Computed values

Crystal; Space group; System; Method; Remark; Result
monoclinic GaAlO3; No. 8; (001)-plane biaxial strain: -1%; DFT-PBEsol; -; "ΔE vs. the undeformed cell 2.289 meV/atom; direction-averaged in-plane stress σip (positive for tension) -3.489 GPa"
trigonal W2MoO9; No. 164; (0001)-plane biaxial strain: +1%; PET-OMat-S (machine-learned potential); -; "ΔE vs. the undeformed cell 2.611 meV/atom; direction-averaged in-plane stress σip (positive for tension) 2.973 GPa"
monoclinic ordered In0.5Ga1.5O3; No. 8; uniaxial ε_[010] = +2.25%, ε⊥ = 0; GFN1-xTB (tight binding); -; "ΔE vs. the undeformed cell 4.122 meV/atom; uniaxial normal stress (compression negative) 4.831 GPa"
In5PAs2Sb2; R3m; +3% biaxial strain in the (0001) plane, other dimensions held; PET-OMat-S (machine-learned potential); -; "ΔE vs. the undeformed cell 17.22 meV/atom; direction-averaged in-plane stress σip (positive for tension) 2.705 GPa"
trigonal ordered GaP0.5As0.5; No. 156; (0001)-plane biaxial strain: +1.6%; DFT-PBEsol; -; "ΔE vs. the undeformed cell 5.652 meV/atom; direction-averaged in-plane stress σip (positive for tension) 2.736 GPa"
tetragonal Pt2NiCu9; No. 123; (110)-plane biaxial strain: -2%; SevenNet-0 (machine-learned potential); -; "ΔE vs. the undeformed cell 7.435 meV/atom; direction-averaged in-plane stress σip (positive for tension) -4.805 GPa"
tetragonal ordered Ge0.5Si0.5O2; No. 109; uniaxial strain ∥ [110]: -0.5%; MACE-MPA-0 (machine-learned potential); -; "ΔE vs. the undeformed cell 0.162 meV/atom; uniaxial normal stress (compression negative) -1.165 GPa"
monoclinic HfWO5; No. 6; uniaxial ε_[001] = +2.4%, ε⊥ = 0; DFT-r2SCAN; -; "ΔE vs. the undeformed cell 4.782 meV/atom; uniaxial normal stress (compression negative) 4.571 GPa"
monoclinic InAlS3; No. 8; uniaxial strain ∥ [010]: -2%; CHGNet 0.3.0+D3(BJ) (machine-learned potential); -; "ΔE vs. the undeformed cell 1.298 meV/atom; uniaxial normal stress (compression negative) -1.057 GPa"
Fe2Co3Ni3; P-4m2; -1% biaxial strain in the (001) plane; MEAM (force field); -; "ΔE vs. the undeformed cell 1.936 meV/atom; direction-averaged in-plane stress σip (positive for tension) -2.801 GPa"
bronze-phase TiO2; -; (001)-plane biaxial strain: -1.5%; GFN1-xTB (tight binding); -; "ΔE vs. the undeformed cell 4.620 meV/atom; direction-averaged in-plane stress σip (positive for tension) -4.789 GPa"
ScSnGeSbSe5; P3m1; +2% biaxial strain in the (0001) plane; r2SCAN0; doubtful: it includes the strain energy of another functional's geometry; ΔE vs. the undeformed cell 16.86 meV/atom
tetragonal ordered Rb0.5K0.5Cl; No. 123; uniaxial ε_[100] = +1.5%, ε⊥ = 0; MACE-MPA-0 (machine-learned potential); -; "ΔE vs. the undeformed cell 0.746 meV/atom; uniaxial normal stress (compression negative) 0.452 GPa"
Heusler Co2MnGa; Fm-3m; +4.5% uniaxial strain along [110], other dimensions held; SevenNet-l3i5 (machine-learned potential); -; "ΔE vs. the undeformed cell 20.06 meV/atom; uniaxial normal stress (compression negative) 11.71 GPa"
orthorhombic PdAuSn8; No. 21; (001)-plane biaxial strain: +1%; PET-OMAD-S (machine-learned potential); -; "ΔE vs. the undeformed cell 1.358 meV/atom; direction-averaged in-plane stress σip (positive for tension) 0.887 GPa"
Pb2InVO6; Pmm2; +2% biaxial strain in the (001) plane, other dimensions held; DFT (LDA); -; "ΔE vs. the undeformed cell 8.700 meV/atom; direction-averaged in-plane stress σip (positive for tension) 4.727 GPa"
monoclinic Al2GeSiO7; No. 8; +1% biaxial strain in (001), no Poisson relaxation; rigid-ion Morse (force field); -; "ΔE vs. the undeformed cell 2.796 meV/atom; direction-averaged in-plane stress σip (positive for tension) 4.258 GPa"
orthorhombic ordered Si0.5Ge0.5; No. 51; (001)-plane biaxial strain: -1%; GFN1-xTB (tight binding); -; "ΔE vs. the undeformed cell 1.745 meV/atom; direction-averaged in-plane stress σip (positive for tension) -1.213 GPa"
Tl8C4Te2SeS; R3m; -2% biaxial strain in the (11-20) plane; PET-OMat-S+D3(BJ) (machine-learned potential); -; "ΔE vs. the undeformed cell 6.017 meV/atom; direction-averaged in-plane stress σip (positive for tension) -1.778 GPa"
GaTe; -; free-standing 2D crystal, +1% in-plane uniaxial strain perpendicular to the shortest lattice vector; DFT-PBEsol; -; "ΔE vs. the undeformed cell 0.413 meV/atom; σ2D (uniaxial, tensile positive) 0.515 N/m"
trigonal ordered In0.5Al0.5N; No. 156; uniaxial strain ∥ [0001]: +2%; PET-MAD-S 1.6 (machine-learned potential); -; "ΔE vs. the undeformed cell 4.884 meV/atom; uniaxial normal stress (compression negative) 6.148 GPa"
H2CdO2; P-3m1; -2.4% biaxial strain in the (0001) plane; DFT (LDA); -; "ΔE vs. the undeformed cell 5.637 meV/atom; direction-averaged in-plane stress σip (positive for tension) -4.280 GPa"
orthorhombic SnSi11; No. 21; (001)-plane biaxial strain: -1.6%; DFT-PBEsol; doubtful; ΔE vs. the undeformed cell 6.100 meV/atom
BiSbSe3; -; sheet, -1.2% biaxial strain in its plane; DFT-PBE; -; "ΔE vs. the undeformed cell 2.579 meV/atom; mean normal membrane stress (tension positive) -1.085 N/m"
tetragonal La3FeAl2O9; No. 123; (001)-plane biaxial strain: -3%; MACE-MPA-0 (machine-learned potential); -; "ΔE vs. the undeformed cell 24.33 meV/atom; direction-averaged in-plane stress σip (positive for tension) -11.99 GPa"
Zr2TiN3; P21/m; +2% biaxial strain in the (010) plane; SevenNet-0 (machine-learned potential); -; "ΔE vs. the undeformed cell 10.60 meV/atom; direction-averaged in-plane stress σip (positive for tension) 7.208 GPa"
CdI2-type HfSe2; -; uniaxial ε_[11-20] = +1.6%, ε⊥ = 0; PBE+D3(BJ); -; "ΔE vs. the undeformed cell 2.183 meV/atom; uniaxial normal stress (compression negative) 1.847 GPa"
orthorhombic ordered Ba0.5Sr0.5ZrO3; No. 63; (001)-plane biaxial strain: -0.8%; DFT-r2SCAN; -; "ΔE vs. the undeformed cell 2.016 meV/atom; direction-averaged in-plane stress σip (positive for tension) -2.543 GPa"
MoReS2Te2; Imm2; +2% biaxial strain in the (001) plane, other dimensions held; PET-OMAD-S (machine-learned potential); -; "ΔE vs. the undeformed cell 7.728 meV/atom; direction-averaged in-plane stress σip (positive for tension) 2.750 GPa"
monoclinic NaFeO2; No. 12; (001)-plane biaxial strain: +1%; CHGNet 0.3.0+D3(BJ) (machine-learned potential); doubtful; "ΔE vs. the undeformed cell 1.314 meV/atom; direction-averaged in-plane stress σip (positive for tension) 1.913 GPa"
Zn4S3Se; P3m1; +1% uniaxial strain along [0001]; Stillinger-Weber (force field); -; "ΔE vs. the undeformed cell 0.546 meV/atom; uniaxial normal stress (compression negative) 0.844 GPa"
orthorhombic Ce2ZrO6; No. 71; (100)-plane biaxial strain: +1%; DFT-PBE; -; "ΔE vs. the undeformed cell 2.146 meV/atom; direction-averaged in-plane stress σip (positive for tension) 2.919 GPa"